DFT results

At the DFT (r2SCAN) level, a free-standing 2.29 nm thick (110) film of Rh (Fm-3m) (17 atomic layers, 300 K, current along [1-10]) (remark: not checked against measurements; magnetic here, unlike the bulk, perhaps spuriously; functionals differ widely on its moments) shows a ballistic conductance per width G/W at -0.2 eV relative to the Fermi level of 50.5 G₀/nm, a ballistic conductance per width G/W at -0.1 eV relative to the Fermi level of 50.9 G₀/nm, a ballistic conductance per width G/W at +0.1 eV relative to the Fermi level of 52.4 G₀/nm and a ballistic conductance per width G/W at +0.2 eV relative to the Fermi level of 51.7 G₀/nm.
At the DFT (r2SCAN) level, a freestanding 4.05-nm-thick (111)-oriented thin film of cubic Au (Fm-3m) (17-monolayer film, J ∥ [1-21], 300 K) (remark: not checked against measurements) shows a ballistic conductance per width G/W at -0.2 eV relative to the Fermi level of 42.2 G₀/nm, a ballistic conductance per width G/W at -0.1 eV relative to the Fermi level of 42.7 G₀/nm, a ballistic conductance per width G/W at +0.1 eV relative to the Fermi level of 43.8 G₀/nm and a ballistic conductance per width G/W at +0.2 eV relative to the Fermi level of 44.0 G₀/nm.
According to RPBE on rescaled r2SCAN geometries, a freestanding 0.94-nm-thick (111)-oriented thin film of cubic Al3Sc (Pm-3m) (4-monolayer film, J ∥ [1-21], 300 K) (remark: not checked against measurements) has a ballistic conductance per width G/W at -0.2 eV relative to the Fermi level of 4.59 G₀/nm, a ballistic conductance per width G/W at -0.1 eV relative to the Fermi level of 5.50 G₀/nm, a ballistic conductance per width G/W at +0.1 eV relative to the Fermi level of 5.60 G₀/nm and a ballistic conductance per width G/W at +0.2 eV relative to the Fermi level of 4.82 G₀/nm.
According to PBEsol on rescaled r2SCAN geometries, a free-standing 0.18 nm thick (010) film of PtSi (Pnma) (1 atomic layer, 300 K, current along [100]) (remark: not checked against measurements; as cut, the layer is separate chains rather than a bonded sheet; partly reconstructed from the ideal cut; very sensitive to the Fermi level) has a ballistic-limit G/W of 0.995 G₀/nm, a ballistic conductance per unit cross-sectional area of 0.429 ×10¹⁵ S/m², a ballistic conductance per area normalized to the bulk value of 0.952 and an electrical conductivity normalized to the bulk value for the same constant relaxation time of 0.371.
According to RPBE on rescaled r2SCAN geometries, a freestanding 0.22-nm-thick (110)-oriented thin film of cubic W (Im-3m) (1 ML, T = 300 K, I ∥ [001]) (remark: not checked against measurements) has a ballistic-limit G/W of 9.69 G₀/nm, a ballistic conductance per unit cross-sectional area of 3.32 ×10¹⁵ S/m², a ballistic conductance per area normalized to the bulk value of 3.69 and an electrical conductivity normalized to the bulk value for the same constant relaxation time of 2.97.
At the PBEsol on rescaled r2SCAN geometries level, a freestanding 2.41-nm-thick (100)-oriented thin film of cubic CoSi (P213) (thickness: 44 atomic layers, termination on both faces: Co/Si cut 0.87 Å above the next Co/Si layer, temperature: 300 K, current direction: less conductive in-plane <100>) (remark: not checked against measurements; functionals differ widely on its moments) shows a ballistic-limit G/W of 5.50 G₀/nm, a ballistic conductance per unit cross-sectional area of 0.177 ×10¹⁵ S/m², a ballistic conductance per area normalized to the bulk value of 2.34 and an electrical conductivity normalized to the bulk value for the same constant relaxation time of 1.93.
At the RPBE on rescaled r2SCAN geometries level, a freestanding 1.18-nm-thick (001)-oriented thin film of tetragonal NbAs (I41md) (non-symmetric slab, 8 layers of atoms, niobium-terminated upper face decorated with ordered fluorine adatoms (8.3 nm⁻²), at 300 K, current parallel to the less resistive <100> axis in the film plane) (remark: not checked against measurements) shows a ballistic-limit G/W of 7.62 G₀/nm, a ballistic conductance per unit cross-sectional area of 0.497 ×10¹⁵ S/m², a ballistic conductance per area normalized to the bulk value of 9.29, an electrical conductivity normalized to the bulk value for the same constant relaxation time of 7.68 and a G_bal/G_bal,clean along the same crystal direction of 1.60.
At the DFT (r2SCAN) level, a freestanding 0.21-nm-thick (110)-oriented thin film of cubic IrAl (Pm-3m) (1 ML, T = 300 K, I ∥ [1-10]) (remark: not checked against measurements; magnetic here, unlike the bulk, perhaps spuriously) shows a ballistic-limit G/W of 3.92 G₀/nm, a ballistic conductance per unit cross-sectional area of 1.43 ×10¹⁵ S/m², a ballistic conductance per area normalized to the bulk value of 4.69, an electrical conductivity normalized to the bulk value for the same constant relaxation time of 5.98 and a relative contribution of the majority spin channel to the total ballistic conductance of 47 %.
At the PBEsol + non-self-consistent spin-orbit coupling on rescaled r2SCAN geometries level, a freestanding 0.73-nm-thick (11-20)-oriented thin film of hexagonal WC (P-6m2) (5-monolayer film, J ∥ [1-100], 300 K) (remark: not checked against measurements; functionals differ widely on its moments) shows a ballistic conductance per width G/W at -0.2 eV relative to the Fermi level of 2.54 G₀/nm, a ballistic conductance per width G/W at -0.1 eV relative to the Fermi level of 2.71 G₀/nm, a ballistic conductance per width G/W at +0.1 eV relative to the Fermi level of 3.22 G₀/nm and a ballistic conductance per width G/W at +0.2 eV relative to the Fermi level of 3.73 G₀/nm.
At the RPBE on rescaled r2SCAN geometries level, a freestanding 1.09-nm-thick (111)-oriented thin film of cubic RuSi (Pm-3m) (13-atomic-layer slab, Si termination on both surfaces, 300 K, current ∥ [10-1]) (remark: not checked against measurements) shows a ballistic conductance per width G/W at -0.2 eV relative to the Fermi level of 8.93 G₀/nm, a ballistic conductance per width G/W at -0.1 eV relative to the Fermi level of 7.88 G₀/nm, a ballistic conductance per width G/W at +0.1 eV relative to the Fermi level of 7.09 G₀/nm and a ballistic conductance per width G/W at +0.2 eV relative to the Fermi level of 6.40 G₀/nm.
At the DFT (r2SCAN) level, a freestanding 0.71-nm-thick (100)-oriented thin film of cubic CoSi2 (Fm-3m) (5-atomic-layer slab, Si termination on both surfaces, 300 K, current ∥ [001]) (remark: not checked against measurements) shows a ballistic conductance per width G/W at -0.2 eV relative to the Fermi level of 8.05 G₀/nm, a ballistic conductance per width G/W at -0.1 eV relative to the Fermi level of 7.72 G₀/nm, a ballistic conductance per width G/W at +0.1 eV relative to the Fermi level of 8.10 G₀/nm and a ballistic conductance per width G/W at +0.2 eV relative to the Fermi level of 7.77 G₀/nm.
At the PBEsol on rescaled r2SCAN geometries level, a freestanding 0.18-nm-thick (100)-oriented thin film of cubic Cu (Fm-3m) (1 ML, T = 300 K, I ∥ [011]) (remark: not checked against measurements) shows a ballistic conductance per width G/W at -0.2 eV relative to the Fermi level of 3.24 G₀/nm, a ballistic conductance per width G/W at -0.1 eV relative to the Fermi level of 3.19 G₀/nm, a ballistic conductance per width G/W at +0.1 eV relative to the Fermi level of 3.27 G₀/nm and a ballistic conductance per width G/W at +0.2 eV relative to the Fermi level of 3.31 G₀/nm.